Relaxed structures from a DFT study of these cases:
- a Si vacancy with added 3 H near the interface of Si3N4 on Si(001)
- a Si vacancy near the interface of Si3N4 on Si(001)

They can include metastable forms and reference structures, such as a clean host or a free molecule. Learned potentials proposed many of the starting structures, and made any amorphous part.

A periodic cell (H21N72Si162, net moment 1 μB), relaxed in r2SCAN:
255
Lattice="11.5491 0 0 0 11.5491 0 0.5542 0.4135 28.1478" pbc="T T T"
N 6.871 3.534 0.034
Si 6.564 8.952 0.034
N 11.413 5.026 0.116
N 6.567 10.64 0.129
H 0.109 5.996 0.276
N 4.043 3.926 0.473
N 4.162 0.221 0.58
Si 9.722 0.456 0.793
Si 9.923 4.564 0.982
Si 9.721 8.473 0.963
Si 2.487 3.45 1.148
Si 5.647 3.796 1.214
Si 2.554 11.514 1.237
Si 2.819 7.719 1.325
Si 5.652 11.412 1.412
Si 5.216 7.834 1.541
Si 9.969 2.368 2.219
Si 2.131 5.659 2.346
Si 9.773 6.396 2.382
Si 5.888 5.808 2.507
Si 9.636 10.203 2.487
Si 5.999 1.914 2.578
Si 2.167 9.629 2.575
Si 2.271 1.798 2.71
Si 5.72 9.672 2.931
Si 8.041 2.157 3.726
Si 0.19 6.051 3.7
Si 0.205 2.143 3.787
Si 7.877 6.048 3.77
Si 0.103 9.879 3.764
Si 3.971 5.767 3.888
Si 7.827 9.846 3.952
Si 4.152 1.924 4.054
Si 3.841 9.732 4.218
Si 0.188 4.104 5.11
Si 7.934 4.075 5.115
Si 0.174 7.923 5.141
Si 0.169 0.219 5.192
Si 7.899 0.266 5.226
Si 7.857 7.883 5.242
Si 4.05 3.92 5.301
Si 3.956 7.695 5.318
Si 4.008 0.115 5.494
Si 9.835 4.05 6.512
Si 9.816 7.856 6.548
Si 9.815 0.172 6.597
Si 2.068 4.024 6.563
Si 6.025 4.023 6.556
Si 2.026 7.846 6.612
Si 5.935 7.836 6.597
Si 2.016 0.198 6.686
Si 6.016 0.179 6.68
Si 9.819 2.141 7.912
Si 5.97 5.924 7.95
Si 9.826 5.943 7.925
Si 9.814 9.764 7.948
Si 2.044 2.146 7.986
Si 5.98 2.137 7.975
Si 2.063 5.928 7.955
Si 2.073 9.766 7.975
Si 5.976 9.752 7.972
Si 4.015 2.147 9.292
Si 7.915 2.137 9.306
Si 11.691 2.141 9.346
Si 7.898 5.943 9.286
Si 11.72 5.926 9.331
Si 4.016 5.953 9.281
Si 7.891 9.733 9.331
Si 4.025 9.769 9.304
Si 11.72 9.739 9.351
Si 4.024 0.178 10.595
Si 7.897 0.173 10.598
Si 11.722 0.169 10.627
Si 4.008 4.063 10.671
Si 7.892 4.061 10.682
Si 11.728 4.052 10.735
Si 4.022 7.842 10.693
Si 7.879 7.804 10.713
Si 11.736 7.811 10.739
Si 5.958 0.211 11.921
Si 2.111 0.196 11.957
Si 5.94 4.086 12.013
Si 9.802 11.663 11.967
Si 2.124 4.068 12.09
Si 9.797 4.07 12.066
Si 2.127 7.822 12.117
Si 5.936 7.81 12.08
Si 9.794 7.769 12.084
Si 9.81 2.067 13.249
Si 5.914 2.135 13.283
Si 9.797 9.734 13.335
Si 2.072 9.846 13.329
Si 6 9.841 13.261
Si 2.163 2.093 13.35
Si 5.894 5.897 13.54
Si 2.149 5.92 13.59
Si 9.799 5.908 13.567
Si 7.866 2.017 14.535
Si 4.068 9.957 14.548
Si 11.731 2.048 14.575
Si 7.877 9.724 14.682
Si 11.695 9.754 14.703
Si 4.071 2.214 14.76
Si 7.816 5.832 14.913
Si 11.755 5.916 14.956
Si 4.044 5.88 15.099
Si 7.938 11.71 15.927
Si 4.229 0.257 15.996
Si 4.147 8.157 15.956
Si 11.571 11.73 15.951
Si 7.874 3.737 16.084
Si 11.717 3.815 16.082
Si 7.792 7.846 16.149
Si 11.847 7.947 16.227
Si 3.966 3.788 16.583
H 1.282 11.78 16.692
H 3.057 0.445 16.877
H 9.623 9.782 17.102
Si 9.729 0.708 17.315
Si 9.81 3.171 17.296
Si 9.761 8.299 17.312
Si 2.391 8.548 17.393
Si 6.127 11.678 17.381
Si 5.916 8.496 17.465
Si 6.166 3.205 17.647
Si 1.73 3.294 17.802
H 2.332 10.894 17.8
N 6.122 10.103 18.16
N 2.246 10.024 18.311
N 6.308 1.532 18.455
N 1.464 1.799 18.513
N 2.74 7.323 18.561
N 5.636 7.343 18.733
H 6.37 6.645 18.822
N 9.801 4.005 18.885
N 6.641 4.319 18.949
N 1.29 4.617 18.947
H 6.826 10.052 18.907
H 11.554 7.192 18.953
Si 4.164 6.787 19.416
N 11.167 9.914 19.424
Si 9.976 11.184 19.441
N 4.003 5.059 19.459
Si 1.337 7.291 19.581
Si 9.859 8.737 19.614
Si 8.222 4.066 19.679
Si 11.329 4.264 19.788
Si 1.3 10.141 19.772
Si 0.795 1.427 20.018
N 8.782 10.098 20.127
Si 6.428 1.674 20.225
Si 5.359 4.275 20.197
N 10.687 0.882 20.305
Si 2.439 4.874 20.288
H 10.056 1.642 20.533
N 7.823 2.624 20.632
N 1.616 8.712 20.571
N 5.103 2.677 20.696
N 0.505 2.971 20.72
N 1.629 11.547 20.766
N 1.745 6.319 20.877
H 4.009 10.231 20.875
N 9.311 7.779 20.983
N 8.377 5.062 21.088
H 6.134 8.636 21.065
N 4.163 7.155 21.189
N 10.932 5.098 21.296
N 6.004 0.553 21.517
Si 2.587 7.721 21.542
H 6.513 5.765 21.608
Si 8.365 9.229 21.591
N 5.777 5.073 21.678
Si 9.583 6.166 21.682
N 6.638 9.221 21.73
N 3.091 4.358 21.834
N 3.995 10.386 21.886
Si 8.288 3.605 22.006
Si 11.242 3.524 22.083
Si 4.88 1.784 22.158
Si 4.281 5.685 22.218
Si 2.65 11.47 22.203
Si 5.706 10.564 22.29
N 3.17 1.567 22.384
N 9.776 2.803 22.404
H 11.608 8.728 22.446
H 11.026 11.606 22.8
Si 2.495 3.096 22.851
N 11.318 7.978 23.063
N 2.428 8.072 23.131
N 8.974 9.553 23.231
N 0.812 3.054 23.254
N 9.272 6.437 23.418
N 7.978 3.823 23.724
N 5.443 2.031 23.819
Si 9.823 8.096 23.825
N 2.099 10.836 23.801
N 10.897 11.543 23.812
N 8.223 0.95 23.863
Si 9.095 2.428 23.916
N 4.218 5.94 23.926
Si 1.114 7.429 23.94
N 6.057 10.818 24.005
N 1.356 5.787 24.114
Si 9.237 11.09 24.174
H 4.439 7.923 24.251
Si 2.674 9.251 24.318
Si 6.589 0.879 24.44
N 3.081 3.521 24.391
H 0.589 5.274 24.535
Si 8.386 5.344 24.479
N 4.306 8.821 24.707
Si 2.825 5.195 24.754
Si 0.806 11.538 24.767
Si 11.972 2.738 24.864
N 7.035 6.31 24.897
Si 5.492 5.638 25.025
N 10.261 2.514 25.096
Si 4.471 2.793 25.07
N 1.416 8.431 25.338
Si 5.561 9.771 25.288
N 1.291 1.481 25.547
N 10.103 8.396 25.556
N 5.245 4.134 25.801
N 11.938 4.077 25.932
N 8.819 10.84 25.857
N 9.116 4.91 26.016
N 11.892 10.712 26.143
N 6.582 1.005 26.191
N 3.931 1.728 26.322
Si 10.293 3.735 26.259
N 6.988 8.842 26.291
Si 11.67 9.034 26.258
Si 8.828 9.227 26.351
N 2.815 5.329 26.5
Si 6.763 7.077 26.452
N 4.761 10.575 26.535
N 5.19 6.516 26.585
Si 2.311 1.713 26.941
Si 5.043 0.632 27.001
H 4.028 10.042 26.983
Si 8.009 11.938 27.027
Si 4.444 5.055 27.076
Si 1.419 4.571 27.173
H 10.218 3.277 27.647
Si 8.585 5.097 27.683
N 7.781 6.59 27.707
Si 12.005 11.072 27.818
N 9.038 1.327 27.908
N 2.061 3.174 27.951
H 2.987 8.314 28.044
N 11.611 9.247 28.03
N 2.043 11.878 28
H 7.763 2.98 28.117
H 8.385 7.32 28.075
N 8.849 9.004 28.065

A periodic cell (H21N72Si162, charge +1), relaxed in r2SCAN:
255
Lattice="11.5491 0 0 0 11.5491 0 0.5542 0.4135 28.1478" pbc="T T T"
N 6.863 3.53 0.03
Si 6.562 8.951 0.047
N 11.402 5.029 0.1
N 6.557 10.639 0.124
H 0.108 5.994 0.274
N 4.04 3.93 0.471
N 4.16 0.224 0.578
Si 9.717 0.459 0.796
Si 9.922 4.562 0.983
Si 9.719 8.47 0.973
Si 2.483 3.455 1.15
Si 5.644 3.796 1.215
Si 2.552 11.515 1.24
Si 2.818 7.719 1.325
Si 5.649 11.414 1.415
Si 5.213 7.831 1.546
Si 9.972 2.37 2.215
Si 2.13 5.659 2.343
Si 9.773 6.394 2.378
Si 5.89 5.806 2.507
Si 9.636 10.208 2.483
Si 5.999 1.915 2.576
Si 2.17 9.631 2.575
Si 2.273 1.8 2.708
Si 5.721 9.675 2.929
Si 8.043 2.16 3.721
Si 0.191 6.054 3.697
Si 0.206 2.145 3.784
Si 7.878 6.05 3.769
Si 0.106 9.881 3.761
Si 3.973 5.769 3.886
Si 7.83 9.846 3.95
Si 4.154 1.927 4.054
Si 3.846 9.729 4.219
Si 0.193 4.106 5.102
Si 7.938 4.077 5.111
Si 0.178 7.925 5.135
Si 0.174 0.221 5.186
Si 7.901 0.268 5.22
Si 7.86 7.885 5.238
Si 4.057 3.924 5.299
Si 3.96 7.694 5.318
Si 4.013 0.117 5.49
Si 9.84 4.053 6.504
Si 9.821 7.858 6.542
Si 9.819 0.175 6.589
Si 2.073 4.026 6.556
Si 6.032 4.029 6.557
Si 2.03 7.844 6.608
Si 5.942 7.835 6.598
Si 2.02 0.199 6.681
Si 6.022 0.182 6.677
Si 9.825 2.145 7.902
Si 2.068 5.927 7.95
Si 9.833 5.945 7.916
Si 9.818 9.766 7.939
Si 2.05 2.148 7.978
Si 5.988 2.142 7.972
Si 5.984 5.928 7.959
Si 2.079 9.765 7.967
Si 5.983 9.755 7.968
Si 4.019 2.15 9.285
Si 7.925 2.143 9.3
Si 11.696 2.146 9.337
Si 7.92 5.943 9.294
Si 11.724 5.925 9.323
Si 4.02 5.953 9.278
Si 7.9 9.739 9.327
Si 11.727 9.741 9.34
Si 4.031 9.771 9.296
Si 4.035 0.18 10.585
Si 7.908 0.181 10.594
Si 11.729 0.171 10.613
Si 4.013 4.064 10.669
Si 7.906 4.057 10.692
Si 11.729 4.055 10.728
Si 4.029 7.844 10.687
Si 7.898 7.817 10.715
Si 11.743 7.811 10.728
Si 2.116 0.2 11.941
Si 5.968 0.215 11.913
Si 5.945 4.088 12.01
Si 9.82 11.671 11.962
Si 2.121 4.077 12.082
Si 9.816 4.07 12.081
Si 2.127 7.821 12.106
Si 5.949 7.803 12.064
Si 9.82 7.782 12.091
Si 6.027 9.835 13.231
Si 2.18 2.095 13.332
Si 5.917 2.138 13.279
Si 9.812 2.053 13.268
Si 2.101 9.852 13.31
Si 9.813 9.763 13.351
Si 5.893 5.901 13.536
Si 2.146 5.924 13.587
Si 9.791 5.921 13.57
Si 7.867 2.022 14.537
Si 4.103 9.944 14.508
Si 11.777 2.065 14.604
Si 7.885 9.715 14.676
Si 11.757 9.739 14.732
Si 4.07 2.234 14.751
Si 7.808 5.841 14.909
Si 11.744 5.93 14.941
Si 4.038 5.9 15.088
Si 4.18 0.251 15.935
Si 7.882 11.702 15.909
Si 11.336 11.731 15.859
Si 4.115 8.175 15.955
Si 7.847 3.746 16.082
Si 11.69 3.843 16.093
Si 7.761 7.851 16.152
Si 11.804 7.933 16.253
Si 3.985 3.817 16.575
H 2.872 0.273 16.653
H 9.614 9.783 17.118
Si 9.779 3.2 17.294
Si 9.719 8.297 17.322
Si 9.657 0.738 17.362
Si 2.327 8.547 17.362
Si 6.064 11.687 17.39
Si 5.883 8.501 17.46
Si 6.153 3.217 17.651
Si 1.766 3.432 17.735
H 1.907 1.074 17.998
N 2.089 10.096 18.205
N 6.033 10.116 18.173
H 2.929 10.662 18.157
N 6.276 1.536 18.453
N 1.504 1.846 18.52
N 2.731 7.34 18.547
N 5.622 7.352 18.73
N 9.786 4.023 18.881
H 6.376 6.681 18.852
H 6.704 10.067 18.949
N 6.63 4.326 18.952
N 1.287 4.609 18.96
H 11.551 7.192 18.956
N 3.991 5.064 19.449
Si 4.153 6.794 19.41
N 11.137 9.889 19.42
Si 9.943 11.151 19.458
Si 1.337 7.308 19.579
Si 9.822 8.711 19.625
Si 8.206 4.072 19.685
Si 11.306 4.279 19.784
Si 1.257 10.136 19.754
Si 0.765 1.408 20.068
N 8.758 10.082 20.141
Si 6.415 1.674 20.226
Si 5.348 4.28 20.201
N 10.666 0.873 20.278
Si 2.442 4.892 20.299
H 10.035 1.624 20.543
N 7.818 2.618 20.619
N 1.628 8.732 20.561
N 5.094 2.68 20.696
N 0.488 2.962 20.683
N 1.631 11.549 20.731
N 1.734 6.333 20.871
H 4.014 10.225 20.875
N 9.285 7.761 20.988
N 8.374 5.052 21.096
H 6.104 8.607 21.101
N 4.154 7.159 21.181
N 10.93 5.088 21.293
N 5.992 0.549 21.509
Si 2.582 7.732 21.545
H 6.515 5.761 21.612
Si 8.345 9.21 21.615
N 5.767 5.082 21.672
Si 9.576 6.157 21.699
N 6.619 9.213 21.739
N 3.085 4.362 21.829
N 3.988 10.384 21.883
Si 8.288 3.59 22.006
Si 11.238 3.512 22.073
Si 4.878 1.783 22.162
Si 4.278 5.694 22.225
Si 2.65 11.466 22.213
Si 5.699 10.563 22.303
N 3.161 1.566 22.366
N 9.776 2.779 22.385
H 11.598 8.77 22.506
H 11.018 11.572 22.803
Si 2.498 3.098 22.853
N 11.308 7.969 23.056
N 2.418 8.075 23.13
N 0.813 3.04 23.231
N 8.967 9.539 23.236
N 9.277 6.423 23.426
N 7.986 3.809 23.717
N 5.437 2.028 23.815
Si 9.82 8.085 23.842
N 2.086 10.833 23.789
N 10.889 11.527 23.813
N 8.219 0.942 23.856
Si 9.099 2.413 23.913
N 4.214 5.943 23.925
Si 1.106 7.426 23.942
N 6.051 10.819 24.008
N 1.352 5.782 24.103
Si 9.227 11.081 24.183
H 4.432 7.919 24.256
Si 2.668 9.248 24.326
Si 6.586 0.878 24.447
N 3.08 3.522 24.386
H 0.592 5.276 24.549
Si 8.384 5.329 24.489
N 4.303 8.824 24.699
Si 2.821 5.197 24.757
Si 0.799 11.538 24.773
Si 11.979 2.738 24.855
N 7.036 6.303 24.892
Si 5.491 5.639 25.028
N 10.27 2.51 25.081
Si 4.467 2.792 25.076
N 1.407 8.431 25.334
Si 5.56 9.767 25.297
N 1.296 1.48 25.537
N 10.098 8.395 25.562
N 5.239 4.135 25.797
N 11.943 4.078 25.916
N 8.81 10.836 25.858
N 9.114 4.891 26.016
N 11.892 10.712 26.147
N 6.578 1.008 26.189
N 3.927 1.727 26.319
Si 10.299 3.724 26.258
N 6.983 8.839 26.287
Si 11.666 9.034 26.268
Si 8.821 9.224 26.36
N 2.812 5.333 26.496
Si 6.765 7.076 26.452
N 4.749 10.578 26.528
N 5.189 6.517 26.578
Si 2.308 1.712 26.945
Si 5.04 0.632 27.006
H 4.037 10.037 27.001
Si 8.004 11.938 27.033
Si 4.441 5.058 27.078
Si 1.415 4.571 27.17
H 10.243 3.259 27.641
Si 8.584 5.087 27.686
N 7.788 6.585 27.697
Si 12.002 11.075 27.826
N 9.037 1.328 27.902
N 2.057 3.176 27.946
H 2.989 8.317 28.043
N 11.607 9.247 28.033
N 2.041 11.878 27.999
H 7.758 2.976 28.12
H 8.383 7.315 28.08
N 8.844 9.002 28.07

A periodic cell (H21N72Si162, net moment 1 μB), relaxed in r2SCAN:
255
Lattice="11.5491 0 0 0 11.5491 0 0.5542 0.4135 28.1478" pbc="T T T"
N 6.864 3.531 0.03
Si 6.562 8.95 0.044
N 11.402 5.028 0.101
N 6.557 10.638 0.123
H 0.113 5.99 0.283
N 4.039 3.929 0.471
N 4.159 0.222 0.577
Si 9.716 0.459 0.796
Si 9.92 4.562 0.983
Si 9.718 8.471 0.971
Si 2.482 3.455 1.15
Si 5.644 3.796 1.216
Si 2.55 11.514 1.238
Si 2.817 7.72 1.325
Si 5.648 11.413 1.414
Si 5.212 7.831 1.545
Si 9.968 2.369 2.216
Si 2.128 5.66 2.344
Si 9.771 6.394 2.379
Si 5.887 5.806 2.508
Si 9.634 10.207 2.483
Si 5.996 1.914 2.577
Si 2.167 9.632 2.574
Si 2.269 1.799 2.707
Si 5.719 9.675 2.929
Si 8.039 2.158 3.723
Si 0.188 6.054 3.7
Si 0.203 2.144 3.785
Si 7.875 6.049 3.771
Si 0.104 9.881 3.763
Si 3.969 5.769 3.888
Si 7.828 9.846 3.951
Si 4.149 1.926 4.054
Si 3.842 9.73 4.218
Si 0.189 4.104 5.105
Si 7.933 4.075 5.113
Si 0.174 7.925 5.138
Si 0.17 0.22 5.19
Si 7.897 0.267 5.223
Si 7.856 7.884 5.24
Si 4.051 3.922 5.299
Si 3.954 7.697 5.317
Si 4.008 0.117 5.491
Si 9.835 4.051 6.508
Si 9.817 7.857 6.546
Si 9.815 0.174 6.594
Si 2.067 4.026 6.56
Si 6.025 4.026 6.557
Si 2.026 7.844 6.612
Si 5.935 7.836 6.598
Si 2.016 0.198 6.686
Si 6.016 0.182 6.681
Si 9.82 2.144 7.909
Si 9.826 5.943 7.92
Si 9.814 9.765 7.945
Si 2.044 2.148 7.983
Si 5.983 2.141 7.976
Si 2.061 5.927 7.954
Si 5.974 5.927 7.953
Si 2.072 9.764 7.973
Si 5.978 9.754 7.971
Si 4.014 2.149 9.291
Si 7.919 2.141 9.308
Si 11.691 2.144 9.345
Si 7.905 5.941 9.289
Si 11.717 5.925 9.329
Si 4.014 5.952 9.28
Si 7.893 9.738 9.332
Si 11.721 9.742 9.349
Si 4.026 9.771 9.302
Si 4.026 0.18 10.594
Si 7.907 0.179 10.603
Si 11.722 0.17 10.626
Si 4.006 4.064 10.674
Si 7.898 4.063 10.691
Si 11.72 4.055 10.735
Si 4.022 7.842 10.692
Si 7.891 7.808 10.712
Si 11.731 7.81 10.736
Si 5.963 0.213 11.918
Si 2.112 0.2 11.955
Si 5.938 4.083 12.014
Si 9.812 11.67 11.977
Si 2.115 4.072 12.087
Si 9.801 4.066 12.082
Si 2.12 7.825 12.111
Si 5.945 7.803 12.066
Si 9.801 7.785 12.096
Si 6.027 9.833 13.239
Si 2.159 2.099 13.35
Si 5.919 2.135 13.289
Si 9.828 2.061 13.275
Si 2.085 9.848 13.323
Si 9.823 9.753 13.361
Si 5.894 5.899 13.538
Si 2.139 5.924 13.588
Si 9.792 5.919 13.571
Si 7.873 2.013 14.536
Si 4.096 9.945 14.506
Si 11.753 2.031 14.614
Si 7.886 9.726 14.68
Si 11.735 9.783 14.737
Si 4.063 2.222 14.75
Si 7.81 5.838 14.915
Si 11.745 5.931 14.952
Si 4.037 5.9 15.086
Si 7.875 11.707 15.931
Si 4.164 0.243 15.95
Si 4.12 8.176 15.956
Si 11.565 11.737 16.004
Si 7.858 3.737 16.082
Si 11.693 3.829 16.082
Si 7.767 7.854 16.151
Si 11.818 7.955 16.236
H 2.842 0.255 16.636
Si 3.985 3.813 16.567
H 9.612 9.785 17.12
Si 9.684 0.705 17.312
Si 9.789 3.172 17.29
Si 9.732 8.299 17.314
Si 2.338 8.55 17.37
Si 6.054 11.684 17.38
Si 5.89 8.502 17.46
Si 6.156 3.214 17.644
Si 1.765 3.432 17.732
H 1.856 1.082 17.977
N 2.141 10.08 18.243
N 6.037 10.114 18.178
H 2.955 10.677 18.167
N 6.267 1.537 18.453
N 1.534 1.86 18.545
N 2.73 7.333 18.554
N 5.625 7.348 18.733
H 6.365 6.656 18.823
N 9.792 4.012 18.882
H 6.744 10.071 18.923
N 6.633 4.325 18.95
N 1.29 4.612 18.96
H 11.547 7.186 18.962
Si 4.155 6.794 19.411
N 11.152 9.895 19.41
Si 9.953 11.167 19.42
N 3.995 5.064 19.456
Si 1.334 7.303 19.581
Si 9.838 8.721 19.615
Si 8.212 4.069 19.677
Si 11.309 4.276 19.779
Si 1.269 10.134 19.759
Si 0.773 1.409 20.072
N 8.775 10.088 20.133
Si 6.414 1.675 20.219
Si 5.354 4.281 20.198
N 10.68 0.866 20.285
Si 2.443 4.888 20.297
H 10.045 1.629 20.5
N 7.818 2.618 20.62
N 1.615 8.724 20.574
N 5.097 2.684 20.701
N 0.496 2.966 20.688
N 1.637 11.546 20.743
N 1.735 6.327 20.875
H 4.012 10.212 20.881
N 9.299 7.768 20.985
N 8.375 5.054 21.09
H 6.128 8.636 21.064
N 4.154 7.159 21.185
N 10.93 5.09 21.291
N 5.994 0.552 21.51
Si 2.58 7.725 21.546
H 6.512 5.77 21.608
Si 8.359 9.221 21.6
N 5.772 5.082 21.674
Si 9.577 6.16 21.689
N 6.631 9.218 21.732
N 3.087 4.361 21.833
N 3.993 10.382 21.887
Si 8.287 3.593 22
Si 11.239 3.516 22.071
Si 4.881 1.785 22.161
Si 4.28 5.694 22.222
Si 2.654 11.465 22.211
Si 5.706 10.564 22.295
N 3.165 1.566 22.373
N 9.777 2.788 22.388
H 11.602 8.745 22.473
H 11.018 11.583 22.8
Si 2.499 3.097 22.853
N 11.312 7.972 23.061
N 2.422 8.072 23.133
N 0.813 3.043 23.234
N 8.97 9.544 23.233
N 9.275 6.427 23.421
N 7.983 3.812 23.715
N 5.439 2.029 23.817
Si 9.82 8.088 23.834
N 2.091 10.833 23.793
N 10.891 11.532 23.811
N 8.221 0.945 23.857
Si 9.098 2.418 23.909
N 4.215 5.941 23.925
Si 1.109 7.427 23.944
N 6.055 10.818 24.005
N 1.353 5.784 24.108
H 4.436 7.921 24.25
Si 9.23 11.083 24.179
Si 2.671 9.248 24.324
Si 6.588 0.878 24.445
N 3.079 3.521 24.389
H 0.592 5.274 24.547
Si 8.384 5.332 24.483
N 4.305 8.821 24.701
Si 2.822 5.197 24.755
Si 0.801 11.538 24.77
Si 11.976 2.738 24.854
N 7.035 6.303 24.892
Si 5.491 5.637 25.026
N 10.268 2.511 25.081
Si 4.468 2.792 25.074
N 1.41 8.432 25.338
Si 5.562 9.767 25.292
N 1.294 1.481 25.537
N 10.099 8.395 25.558
N 5.24 4.134 25.798
N 11.941 4.077 25.918
N 8.812 10.836 25.856
N 9.113 4.894 26.013
N 11.89 10.713 26.144
N 6.579 1.007 26.189
N 3.927 1.726 26.318
Si 10.298 3.725 26.257
N 6.985 8.839 26.286
Si 11.666 9.035 26.265
Si 8.822 9.224 26.357
N 2.812 5.332 26.496
Si 6.765 7.075 26.451
N 4.752 10.577 26.526
N 5.189 6.516 26.579
Si 2.308 1.712 26.942
Si 5.04 0.631 27.004
H 4.038 10.036 26.996
Si 8.004 11.937 27.031
Si 4.441 5.058 27.078
Si 1.415 4.57 27.17
H 10.238 3.26 27.639
Si 8.584 5.088 27.684
N 7.788 6.585 27.696
Si 12 11.075 27.823
N 9.036 1.327 27.902
N 2.058 3.175 27.945
H 2.989 8.317 28.042
N 11.605 9.248 28.031
N 2.041 11.878 27.996
H 7.758 2.977 28.121
H 8.383 7.315 28.078
N 8.845 9.002 28.067
